Au3Ag3Al2 [P-62m], (10-10) surface, 12.5 Å film by PBEsol -> average DOS within approximately ±0.2 eV of the Fermi level 0.301 states/eV per atom
InAuCuBi [P3m1], neutral Cu vacancy defect, 36-atom supercell by r²SCAN -> average displacement of first-nearest-neighbor atoms away from the defect site -0.058 angstrom, greatest distance moved by any host atom 0.136 angstrom
In3Ga3SeTe5 [Cm], sheet, 2 layers by PET-OMAD-S+D3(BJ) (machine-learned potential) -> cleavage energy E_cl 0.53 J/m²
LaRuPdSi2 [I-4m2], (100) slab, d_slab = 8.2 Å by MGGAC (remark: doubtful) -> average DOS within approximately ±0.2 eV of the Fermi level 0.491 states/eV per atom
Ag5Al7 [Pm], neutral Ag vacancy defect (site 2 of 5), 24-atom supercell by r²SCAN -> average DOS within approximately ±0.4 eV of the Fermi level 0.314 states/eV per atom
ordered Mg1.5Zn0.5SnO4 [Imm2], neutral O vacancy defect (next to 2 Mg, 1 Sn and 1 Zn), 28-atom supercell by r²SCAN -> average displacement of first-nearest-neighbor atoms away from the defect site 0.015 angstrom, greatest distance moved by any host atom 0.276 angstrom
NiAgIn4 [P4/mmm], neutral Ag vacancy, 24-atom cell by r²SCAN -> average displacement of first-nearest-neighbor atoms away from the defect site -0.108 angstrom, greatest distance moved by any host atom 0.110 angstrom
Au3SnSb2 [I4/mmm], Sn-site Ga, substituted fraction x = 1/5 by PBEsol -> average DOS within approximately ±0.4 eV of the Fermi level 0.444 states/eV per atom
PtPd3Au2 [P4/mmm], (101) slab, d_slab = 13.6 Å by r²SCAN+SOC -> vacuum work function 5.09 eV
RaCd2As2 [P-3m1], (11-20) slab, d_slab = 9.1 Å by HSE06 -> calculated E_gap 0.91 eV
TaSb [P2_13] by r²SCAN -> bulk modulus K 155 GPa
InSnO3 [P-31m] by HSE06 -> ρ_calc 5.467 g/cm³, mean nearest-neighbor separation 2.013 angstrom, lattice parameter a 5.481 angstrom, lattice parameter c 6.572 angstrom, average distance from Sn to its 3 nearest neighbors 1.975 angstrom
AuHS [Aem2], two-dimensional structure, number of layers: 3 by HSE12 -> calculated E_gap 3.17 eV
K2NaNbSe4 [I-42m], (100) slab, d_slab = 15.9 Å by HSE06 -> mean nearest-neighbor separation 2.717 angstrom
Zr4Al [I4/m], (001) slab, d_slab = 8.5 Å by LDA -> vacuum work function 3.91 eV
Fe8Zn [I4/mmm], neutral Fe vacancy defect (14-fold site), 27-atom supercell by HSE06 -> average DOS within approximately ±0.4 eV of the Fermi level 0.391 states/eV per atom, spin polarization near E_F -43.67 %, net spin magnetic moment per cell 64.02 Bohr magnetons, largest local magnetic moment (spin contribution) 3.045 Bohr magnetons